DFT-HSE06 predicts that N-site Sb (Sb_N) in 2H-aluminum nitride (charge +1, spin 1/2, about C3v symmetry, nucleus: Al with 4 N at 1.87 to 2.12 Å, 1 Sb at 2.55 Å and 3 Al at 2.61 Å, 2.55 Å from the atom with the most spin) has a ²⁷Al quadrupolar coupling constant of 13.4 MHz, an asymmetry parameter η of 0.00, a site spin magnetisation (Voronoi-cell integration) of 0.089 electrons, a N_s↑ − N_s↓ in the atom's PAW sphere of -0.003 electrons, a p contribution to the site's PAW-sphere spin magnetisation of 0.015 electrons and a d-projected spin magnetization within the atom's PAW sphere of 0.017 electrons.

PBEsol on HSE06 geometries gives the Mg-Ga pair (Mg_Al–Ga_Al) in theta-aluminum oxide (charge +1, spin 1, on the Al site with 4 O at a mean 1.77 Å and the Al site with 6 O at a mean 1.93 Å, about C1 symmetry, nucleus: Al with 4 O at 1.73 to 1.83 Å, 1.83 Å from the atom with the most spin) a ²⁷Al quadrupolar coupling constant of 7.92 MHz and a site spin magnetisation (Voronoi-cell integration) of -0.002 electrons.